At the PET-OMat-S (machine-learned potential) level, AgCdInSe3 (space group Cm) shows a Hill shear modulus of 13.85 GPa, a Hill-averaged Young's modulus of 37.59 GPa, a ν$_H$ of 0.357, a longitudinal wave speed c$_L$ in a polycrystal of 3.395 km/s, a polycrystalline transverse sound velocity of 1.603 km/s and a Debye temperature from elastic constants of 174.1 K.

At the DFT (PBEsol) level, AlV$_3$ (space group P4/mmm) (-0.8% biaxial strain parallel to (100)) shows a frequency of the lowest Γ-point optical mode (negative values denote imaginary frequencies) of 184.1 cm⁻¹.

At the SevenNet-0 (machine-learned potential) level, Ca$_5$Te$_3$SSe (space group Cm) shows a bulk modulus B of 42 GPa.

According to r2SCAN meta-GGA, Ti2SiC (space group P63/mmc) has an atomic volume of 12.9 Å³/atom.

According to PET-OMat-S (machine-learned potential), GaAl3N3P (space group Amm2) (at 6 GPa) has an atomic volume of 12.5 Å³/atom.

At the r2SCAN meta-GGA level, Ta3NbN4O4 (space group Cm) shows a maximum zone-centre vibrational frequency of the computational cell of 957.9 cm⁻¹ and a ΔH$_{mix}$ relative to TaNO (C2/m) and NbNO (C2/m) of 4.645 meV per atom.

According to DFT-LDA, HfNb3Se6 (space group R-3) has an E$_{form}$ of -0.87 eV/atom.

According to r2SCAN meta-GGA, TaAu (space group Cmme) has an atomic volume of 17.6 Å³/atom.

According to PET-OMat-S (machine-learned potential), c-BAs has an E$_{form}$ of -0.01 eV/atom.

According to MS0, Ca2LaGaN (space group P4/mmm) has an E$_{form}$ of -0.72 eV/atom.

According to DFT (PBEsol), Al$_3$InZn$_2$O$_8$ (space group R$\bar{3}$m) has an E$_{form}$ of -2.37 eV/atom.

According to HSE06+BSE, beta-BeO has a lowest direct exciton binding energy of 0.754 eV, a first bright exciton energy E$_X$ of 8.543 eV and an index of refraction at 589 nm (excitons included) of 1.741. Experiment gives BeO (hexagonal, P63mc) a refractive index of 1.719 (293 K). Experiment gives BeO (wurtzite, P63mc) an exciton binding energy of 175 meV.

According to PBEsol+D3(BJ), Sr$_2$H$_2$BrI (space group P4mm) (remark: without LO-TO splitting) has a highest Γ-point phonon frequency of 939 cm⁻¹.

At the PBEsol+DMFT level, FeC$_2$N$_2$Se$_2$ (space group C2/m) (remark: not the ground state) shows a maximum PM-phase persistent d-shell moment of 3.770 Bohr magnetons and a highest instantaneous on-site magnetic moment of the d electrons of 3.813 Bohr magnetons.

At the r2SCAN meta-GGA level, Rh$_6$Zr$_2$B (space group Fm$\bar{3}$m) shows an electronic density of states near the Fermi level (within about 0.2 eV) of 0.638 states/eV per atom.

At the HSE06 hybrid DFT level, PtLa$_2$Ge (space group Amm2) shows a polycrystalline transverse sound velocity of 1.838 km/s and a Debye temperature from elastic constants of 205.8 K.